First-principles data

Crystal	Symmetry	System	Functional	Remark	Result
gas-phase formation of V(SiCl₃)Cl₃ and HCl from VCl₄ and SiHCl₃ by silylation	-	-	PW6B95-D3(BJ)//ωB97X-D3(BJ)	not checked against measurements; spin-contaminated	enthalpy of the doublet transition state relative to the separated reactants at 298 K 166.2 kJ mol⁻¹
aniline adsorbed on β-Si3N4(0001) with 6.0 Si-H and 6.0 NH per nm²	-	non-dissociative adsorption, θ = 0.67 nm⁻²	ωB97M-V//r2SCAN+rVV10	not checked against measurements	E_ads (negative for stable adsorption) -0.71 eV
Pt(111), with a quarter layer of O in fcc hollows (2×2)	-	C atom (in C10H9Ru; bonded to H, 2 C and Ru; one of 9 alike) of the adsorbed product of the step RuCp2 → C10H9Ru* + H* (RuCp2 dissociates at a C-H bond of a ring), coverage 0.94 per nm²	RPBE ΔSCF on r2SCAN+rVV10 geometries	its lab check passed, but had no case like this; the program warned about the relaxation's electronic state; the product may have lower forms	C 1s BE (vs. EF, one-point calibration to experiment) 284.89 eV
wurtzite AlN	P63mc	Ge on Al's site next to Mg on Al's site, charge -1, spin 1/2, about C1 symmetry, nucleus: Mg with 4 N at 2.02 to 2.06 Å, part of the defect, 3.24 Å from the atom with the most spin	HSE06	this charge is never the stable one	e²qQ/h for ²⁵Mg 2.76 MHz; nuclear quadrupole coupling asymmetry η 0.51; atomic spin population (Voronoi partitioning) 0.001 electrons
gaseous LaH(NEtMe)2⁺	-	doublet, cation of: bis(ethylmethylamido)hydridolanthanum	ωB97X-D3(BJ)	-	ZPE correction 6.094 eV
clean Ta(110)	-	reaction F* + SiF3* → SiF4 (ligand's removal by a reducing agent's fragment; following SiF4 → SiF3* + F*; the grafted Si is bonded to three Ta of the surface), in-plane supercell area 1.23 nm²	transition-state theory on r2SCAN+rVV10	not checked against measurements; the products lie above the transition state	log k (base 10, s⁻¹), 100 °C -2.4; log k (base 10, s⁻¹), 200 °C 0.9; log k (base 10, s⁻¹), 300 °C 3.1; log k (base 10, s⁻¹), 400 °C 4.6
SiGe oxide etching by HF₂⁻(aq) (cluster Ge(OH)₃-OSiH₃, Ge-O bond broken)	-	with 2 extra explicit water molecules and 1 M etchant, via an associative route	ωB97M-V/C-PCM//B3LYP-D4	this method missed its lab check	largest free energy barrier at 25 °C measured from the reactants or any preceding minimum 34.1 kJ mol⁻¹; log10 k (Eyring, per bond, k in s⁻¹, 25 °C, 1 M etchant) 6.8
PtSSe monolayer on a GaS monolayer in AbbA CbA stacking, with PtSSe ordered Se-Pt-S from the bottom	-	stacking order: bottom → top, anions: uppercase, in-plane lattices: strained to match	LDA	not checked against measurements	energy with respect to the AbbA BaC stacking configuration 3.89 meV per unit cell; perpendicular distance between facing atomic planes of neighbouring layers 2.953 Å; electrostatic potential step Δφ across the slab (vacuum above minus below) -843.7 mV; interlayer shear mode frequency in the rigid-layer approximation 17.0 cm-1; layer-breathing phonon frequency with the layers treated as rigid 24.1 cm-1
Ta2N	P-3m1	free-standing 0.71 nm thick (10-10) film, 8 atomic layers, both faces Ta-terminated and cut 0.89 Å above the next Ta layer, 300 K, current along [1-210]	PBEsol on rescaled r2SCAN geometries	not checked against measurements; functionals differ widely on its moments	ballistic conductance per unit width at E − EF = -0.2 eV 8.53 G₀/nm; ballistic conductance per unit width at E − EF = -0.1 eV 9.05 G₀/nm; ballistic conductance per unit width at E − EF = +0.1 eV 6.98 G₀/nm; ballistic conductance per unit width at E − EF = +0.2 eV 7.34 G₀/nm
initially unpassivated tungsten (110) surface with bromine adsorbed to an areal density of 7.1 atoms/nm²	-	0.85 nm² slab cell	RPBE//r2SCAN+rVV10	r2SCAN+rVV10 missed its lab check on level shifts	φ 4.01 eV; change in surface work function compared with the surface before modification -0.64 eV
α-Al₂O₃	R3̄c	C–H defect pair (C_Al–Hᵢ), minimum-energy configuration at every charge state	HSE06	not checked against measurements	relaxation volume of the defect with charge 0 1.8 Å^3; biaxial strain coefficient of the formation energy, (001) plane, tensile strain positive, charge state q = 0 149 meV/%; strain derivative of the defect formation energy under uniaxial tension along [100], charge state 0 52 meV/%
a shorted capacitor of wurtzite Zn0.67Mg0.33O (0001) between Si-ended CoSi2(111) electrodes	-	8 cation planes thick, ordered alloy with zigzag chains of the rarer cation, fluorite-type CoSi2 strained to fit the film, single domain	LDA on r2SCAN+rVV10 geometries	the same calculation in r2SCAN+rVV10 missed its lab check; an electrode reconstructed; an interface reacted; a band edge is near the Fermi level in r2SCAN+rVV10, so carriers may spill into the film; includes any change in the interface's bonding	ferroelectric modulation of the electron barrier height (polarisation away from minus towards the electrode) -0.28 eV
H₂F₃⁻-induced Si–O scission of Si(NH₂)₂(OH)-OSiH₃ (SiON cluster model) in water	-	with 3 extra explicit water molecules and 1 M etchant, via an associative route	ωB97M-V/SMD//B3LYP-D4	this method missed its lab check	electronic energy change from the isolated reactants to intermediate 3 (adduct) -192.6 kJ mol⁻¹; electronic energy ΔE of transition state 4 (Si–O bond rupture) referenced to the free reactants -91.8 kJ mol⁻¹; electronic energy of the exit-channel complex relative to the separated-reactant asymptote -162.7 kJ mol⁻¹
an extra Co atom in amorphous SiOₓ with x = 1.75	-	Fermi level at mid-gap	PBEsol on r2SCAN geometries	not checked against measurements; the glass is a bond-switching model	q of the most stable charge state 0.00 e
the reaction Si3H8* → SiH3SiH2* + SiH3* on Si-terminated NiSi2(111) precovered with 1.7 PF3 per nm²	-	1.15 nm² cell	harmonic transition-state theory on r2SCAN+rVV10//rev-vdW-DF2	the same calculation in rev-vdW-DF2 missed its lab check on clean surfaces' barriers; any barrier to entering the layer is left out; only an estimate, as no saddle converged	log10(reaction probability per collision from the gas) at 300 °C, site blocking by the layer ignored -7.0
amorphous In-Ga-Zn oxide (In:Ga:Zn = 2:3:1)	-	Zn atom (bonded to 5 O; 3.33 Å from the defect) at an O vacancy holding one H (charge -1; as H on metal; the missing O was bonded to 1 In, 2 Ga and 1 Zn; nearest metals In at 1.6 Å, Ga at 2.0 Å, Ga at 2.1 Å, Zn at 2.7 Å and Ga at 3.5 Å)	LAK on r2SCAN geometries	such values missed their lab check; a learned potential made the glass; it may ionize in a larger cell; metals trap two of the electrons, and in HSE06 such forms are almost never as stable as charge +1	⁶⁷Zn quadrupole coupling constant (C_Q) 17.7 MHz